Calculated properties

B2GP-PLYP-D3(BJ)//ωB97X-D3(BJ) gives gaseous GaCl2(NHtBu) (name: (tert-butylamido)dichlorogallium) an ionization energy without geometry relaxation of 9.16 eV. B2GP-PLYP-D3(BJ)//ωB97X-D3(BJ) predicts that gaseous MoCp(allyl)(CO)2 (name: (allyl)dicarbonyl(cyclopentadienyl)molybdenum) (remark: not checked against measurements) has an ionization energy without geometry relaxation of 7.23 eV, an adiabatic ionisation potential (AIP) of 6.94 eV, an electron affinity (adiabatic, anion rearranged) of 0.20 eV and an anion vertical detachment energy (after anion rearrangement) of 2.59 eV. PBE0-D3(BJ)//ωB97X-D3(BJ) gives gaseous Ta(NMe2) (name: (dimethylamido)tantalum) (remark: not checked against measurements; not a one-electron transition, so may not be a spectrum's first strong band) an ionization energy without geometry relaxation of 6.43 eV. ωB97M-V//ωB97X-D3(BJ) gives gaseous AlMe(NHMe) (name: methyl(methylamido)aluminium) (remark: not checked against measurements) an ionization energy without geometry relaxation of 7.04 eV, an adiabatic ionisation potential (AIP) of 6.16 eV, a vertical EA of 0.66 eV, an electron affinity E(optimized neutral) − E(optimized anion) of 1.04 eV and a VDE of the anion of 1.27 eV. B2GP-PLYP-D3(BJ)//ωB97X-D3(BJ) predicts that gaseous PO2F (name: fluorodioxophosphorus) (remark: not checked against measurements) has an ionization energy without geometry relaxation of 13.20 eV, an adiabatic ionisation potential (AIP) of 12.81 eV, a vertical EA of 0.61 eV, an electron affinity E(optimized neutral) − E(optimized anion) of 1.93 eV and a VDE of the anion of 3.20 eV. r²SCAN-D4//ωB97X-D3(BJ) gives gaseous GeH(OMe)2 (name: hydridodimethoxogermanium) (remark: not checked against measurements) an ionization energy without geometry relaxation of 8.03 eV, an adiabatic ionisation potential (AIP) of 7.14 eV, a vertical EA of 1.06 eV, an electron affinity E(optimized neutral) − E(optimized anion) of 2.00 eV and a VDE of the anion of 2.59 eV. CCSD(T)//ωB97X-D3(BJ) gives gaseous Mo(OH)3 (name: trihydroxomolybdenum) (remark: not checked against measurements) an ionization energy without geometry relaxation of 8.40 eV. CCSD(T)//ωB97X-D3(BJ) gives gaseous CoClBr2 (name: dibromochlorocobalt) (remark: not checked against measurements) an ionization energy without geometry relaxation of 10.62 eV, an adiabatic ionisation potential (AIP) for forming the rearranged cation of 9.95 eV and an electron affinity E(optimized neutral) − E(optimized anion) of 4.41 eV. B2GP-PLYP-D3(BJ)//ωB97X-D3(BJ) predicts that gaseous MoI (name: molybdenum monoiodide) (remark: not checked against measurements; includes a large, rough spin-orbit shift) has an ionization energy without geometry relaxation of 7.86 eV and an adiabatic ionisation potential (AIP) of 7.76 eV. ωB97M-V//ωB97X-D3(BJ) gives gaseous LaCl2(NEtMe) (name: dichloro(ethylmethylamido)lanthanum) (remark: not checked against measurements) an ionization energy without geometry relaxation of 8.27 eV, an adiabatic ionisation potential (AIP) of 7.51 eV, a vertical EA of 0.75 eV, an electron affinity E(optimized neutral) − E(optimized anion) of 0.84 eV and a VDE of the anion of 0.98 eV. CCSD(T)//ωB97X-D3(BJ) predicts that gaseous Ca(OH) (name: hydroxocalcium) (remark: not checked against measurements) has an ionization energy without geometry relaxation of 5.56 eV, an adiabatic ionisation potential (AIP) of 5.49 eV, a vertical EA of 0.86 eV, an electron affinity E(optimized neutral) − E(optimized anion) of 0.90 eV and a VDE of the anion of 0.91 eV. PBE0-D3(BJ)//ωB97X-D3(BJ) predicts that gaseous CoCl2(OMe2) (name: dichloro(dimethyl ether)cobalt) (remark: not checked against measurements) has an ionization energy without geometry relaxation of 9.34 eV, an adiabatic ionisation potential (AIP) of 8.91 eV, a vertical EA of 1.28 eV, an adiabatic electron affinity (AEA) with the anion as a loose complex of fragments of 1.80 eV and an anion VDE (anion is a weakly bound complex of fragments) of 2.74 eV. B2GP-PLYP-D3(BJ)//ωB97X-D3(BJ) predicts that gaseous Ni(CO)3(PMe3) (name: tricarbonyl(trimethylphosphine)nickel) (remark: not checked against measurements; the double hybrid and the other functionals disagree) has an ionization energy without geometry relaxation of 9.55 eV and an adiabatic ionisation potential (AIP) of 9.21 eV. r²SCAN-D4//ωB97X-D3(BJ) gives gaseous Ta(NH2) (name: amidotantalum) (remark: not checked against measurements; not a one-electron transition, so may not be a spectrum's first strong band) an ionization energy without geometry relaxation of 6.83 eV. CCSD(T)//ωB97X-D3(BJ) predicts that gaseous CH2OH (name: hydroxymethyl radical) (remark: not checked against measurements) has an ionization energy without geometry relaxation of 7.99 eV. PBE0-D3(BJ)//ωB97X-D3(BJ) gives gaseous SbO2Br (name: bromodioxoantimony) (remark: not checked against measurements) an ionization energy without geometry relaxation of 11.04 eV, an adiabatic ionisation potential (AIP) of 10.56 eV, a vertical EA of 2.10 eV, an electron affinity E(optimized neutral) − E(optimized anion) of 3.48 eV and a VDE of the anion of 4.12 eV. B2GP-PLYP-D3(BJ)//ωB97X-D3(BJ) predicts that gaseous Te(iPr)2 (name: diisopropyltellurium) (remark: not checked against measurements) has an ionization energy without geometry relaxation of 7.45 eV and an adiabatic ionisation potential (AIP) of 7.40 eV. ωB97M-V//ωB97X-D3(BJ) predicts that gaseous RhClBr (name: bromochlororhodium) (remark: not checked against measurements) has an ionization energy without geometry relaxation of 10.15 eV, a vertical EA of 3.33 eV, an electron affinity E(optimized neutral) − E(optimized anion) of 3.47 eV and a VDE of the anion of 3.58 eV. B2GP-PLYP-D3(BJ)//ωB97X-D3(BJ) gives gaseous POI2 (name: diiodooxophosphorus) (remark: not checked against measurements) an ionization energy without geometry relaxation of 8.84 eV, an adiabatic ionisation potential (AIP) of 8.16 eV, a vertical EA of 2.89 eV, an electron affinity E(optimized neutral) − E(optimized anion) of 3.73 eV and a VDE of the anion of 4.00 eV. ωB97M-V//ωB97X-D3(BJ) predicts that gaseous PMe2(NCO) (name: (isocyanato)dimethylphosphine) (remark: not checked against measurements) has an ionization energy without geometry relaxation of 8.93 eV and an adiabatic ionisation potential (AIP) of 8.21 eV. CCSD(T)//ωB97X-D3(BJ) predicts that gaseous SbCl4 (name: antimony tetrachloride) (remark: not checked against measurements) has an ionization energy without geometry relaxation of 9.19 eV, an adiabatic ionisation potential (AIP) of 8.03 eV, a vertical EA of 3.47 eV, an electron affinity E(optimized neutral) − E(optimized anion) of 4.46 eV and a VDE of the anion of 4.97 eV. CCSD(T)//ωB97X-D3(BJ) gives gaseous LaCl2(SMe) (name: dichloro(methanethiolato)lanthanum) (remark: not checked against measurements) an ionization energy without geometry relaxation of 9.27 eV, an adiabatic ionisation potential (AIP) for forming the rearranged cation of 8.35 eV, a vertical EA of 1.24 eV, an electron affinity E(optimized neutral) − E(optimized anion) of 1.37 eV and a VDE of the anion of 1.43 eV. CCSD(T)//ωB97X-D3(BJ) gives gaseous GeH(SiH3) (name: hydrido(silyl)germanium) an ionization energy without geometry relaxation of 8.85 eV. ωB97M-V//ωB97X-D3(BJ) gives gaseous Mg(OH)(OiPr) (name: hydroxo(isopropoxo)magnesium) (remark: not checked against measurements) an ionization energy without geometry relaxation of 9.38 eV, an adiabatic ionisation potential (AIP) of 8.89 eV, an electron affinity E(optimized neutral) − E(optimized anion) of 0.26 eV and a VDE of the anion of 1.02 eV. r²SCAN-D4//ωB97X-D3(BJ) gives gaseous Zn(NMe2)2 (name: bis(dimethylamido)zinc) (remark: not checked against measurements) an ionization energy without geometry relaxation of 7.06 eV and an adiabatic ionisation potential (AIP) of 6.76 eV. ωB97M-V//ωB97X-D3(BJ) gives gaseous Hf(OMe)4(OH2) (name: aquatetramethoxohafnium) (remark: not checked against measurements) an ionization energy without geometry relaxation of 9.59 eV and an adiabatic ionisation potential (AIP) of 8.41 eV. ωB97M-V//ωB97X-D3(BJ) predicts that gaseous SiBr(NMe2)2 (name: bromobis(dimethylamido)silicon) (remark: not checked against measurements) has an ionization energy without geometry relaxation of 7.08 eV, an adiabatic ionisation potential (AIP) of 5.69 eV, a vertical EA of 0.88 eV, an electron affinity E(optimized neutral) − E(optimized anion) of 1.89 eV and a VDE of the anion of 2.84 eV. r²SCAN-D4//ωB97X-D3(BJ) predicts that gaseous TeHMe (name: hydrido(methyl)tellurium) (remark: not checked against measurements) has an ionization energy without geometry relaxation of 8.29 eV and an adiabatic ionisation potential (AIP) of 8.27 eV. ωB97M-V//ωB97X-D3(BJ) gives gaseous MgHEt (name: ethylhydridomagnesium) (remark: not checked against measurements) an ionization energy without geometry relaxation of 8.64 eV and an adiabatic ionisation potential (AIP) of 8.00 eV. B2GP-PLYP-D3(BJ)//ωB97X-D3(BJ) gives gaseous AlH(OH) (name: hydrido(hydroxo)aluminium) (remark: not checked against measurements) an ionization energy without geometry relaxation of 7.90 eV, an adiabatic ionisation potential (AIP) of 7.04 eV, a vertical EA of 0.69 eV, an electron affinity E(optimized neutral) − E(optimized anion) of 0.94 eV and a VDE of the anion of 1.34 eV. CCSD(T)//ωB97X-D3(BJ) gives gaseous Al(tBu)Cl2 (name: (tert-butyl)dichloroaluminium) an ionization energy without geometry relaxation of 9.71 eV and an adiabatic ionisation potential (AIP) of 8.78 eV. PBE0-D3(BJ)//ωB97X-D3(BJ) predicts that gaseous TeO(OH)2 (name: dihydroxooxotellurium) (remark: not checked against measurements) has an ionization energy without geometry relaxation of 10.31 eV, an adiabatic ionisation potential (AIP) of 9.90 eV, an electron affinity E(optimized neutral) − E(optimized anion) of 1.19 eV and a VDE of the anion of 2.77 eV.